Calculated properties

Crystal	Symmetry	Case	Functional	Remark	Result
hexagonal GeO2	-	-	LDA	doubtful	mean nearest-neighbour distance 1.755 Å
BaPbSn2O6	No. 123	+1% uniaxial strain along [001], other dimensions held	r²SCAN	-	mean nearest-neighbour distance 2.228 Å; minimum first-shell coordination distance d_min of O 2.052 Å; longest O bond length in the first coordination shell 2.094 Å
Ti2Si3C5	R3m	on the lattice of Sn2Si3C5	rev-vdW-DF2	-	mean nearest-neighbour distance 1.882 Å; average distance from the Ti site to the atoms in its nearest-neighbour shell 2.046 Å
W2GeSi3	Amm2	+3% biaxial strain in the (100) plane, other dimensions held	PBEsol	-	mean nearest-neighbour distance 2.637 Å; minimum first-shell coordination distance d_min of W 2.620 Å; longest W bond length in the first coordination shell 2.810 Å
Pt2AuAg	No. 12	+1.12% shear strain between [100] and [010]	PBEsol	-	mean nearest-neighbour distance 2.780 Å; minimum first-shell coordination distance d_min of Au 2.782 Å; longest Au bond length in the first coordination shell 2.851 Å
MgCdZn2Te4	No. 8	+1.5% biaxial strain in the (001) plane, other dimensions held	r²SCAN	-	mean nearest-neighbour distance 2.717 Å; minimum first-shell coordination distance d_min of Zn 2.665 Å; longest Zn bond length in the first coordination shell 2.704 Å
ordered Mg0.25Zn0.75Se	No. 156	on the lattice of MgZn3S4	PBE	-	mean nearest-neighbour distance 2.374 Å; mean Se-site bond distance (CN = 4) 2.387 Å
MgCd5Se3Te3	No. 156	+1% uniaxial strain along [0001], other dimensions held	PBEsol	-	mean nearest-neighbour distance 2.705 Å; minimum first-shell coordination distance d_min of Se 2.641 Å; longest Se bond length in the first coordination shell 2.689 Å
SrBrI	-	nanosheet	PBEsol	-	mean nearest-neighbour distance 3.117 Å; thickness between the outermost atoms 3.341 Å; length of lattice vector a 4.617 Å; mean Sr-site bond distance (CN = 6) 3.150 Å
ZrPdSi2	No. 26	on the lattice of TiPdSi2	PBEsol	-	mean nearest-neighbour distance 2.426 Å; mean Zr-site bond distance (CN = 7) 2.606 Å
SiGe	R3m	+2.4% biaxial strain in the (0001) plane, other dimensions held	PBEsol	-	mean nearest-neighbour distance 2.420 Å; minimum first-shell coordination distance d_min of Ge 2.425 Å; longest Ge bond length in the first coordination shell 2.487 Å
Zr3GeO8	No. 121	+2% uniaxial strain along [110], other dimensions held	PBE	-	mean nearest-neighbour distance 1.969 Å; minimum first-shell coordination distance d_min of O 1.799 Å; longest O bond length in the first coordination shell 2.212 Å
Fe2AsI	-	nanosheet, +1% uniaxial strain in its plane, at right angles to a shortest lattice vector, other dimensions held	PBE	-	mean nearest-neighbour distance 2.513 Å; thickness between the outermost atoms 3.660 Å; minimum first-shell coordination distance d_min of I 2.757 Å; longest I bond length in the first coordination shell 2.757 Å
AlVS4	-	nanosheet	PBEsol	-	mean nearest-neighbour distance 2.343 Å; thickness between the outermost atoms 2.837 Å; length of lattice vector a 3.196 Å; b-axis length 5.843 Å; mean S-site bond distance (CN = 3) 2.360 Å
GaAlN2	P3m1	-1.5% biaxial strain in the (0001) plane, other dimensions held	PBE	-	mean nearest-neighbour distance 1.908 Å; minimum first-shell coordination distance d_min of Ga 1.925 Å; longest Ga bond length in the first coordination shell 1.972 Å
Cu2AsBr	P3m1	+3% uniaxial strain along [11-20], other dimensions held	PBEsol	-	mean nearest-neighbour distance 2.344 Å; minimum first-shell coordination distance d_min of Cu 2.261 Å; longest Cu bond length in the first coordination shell 2.490 Å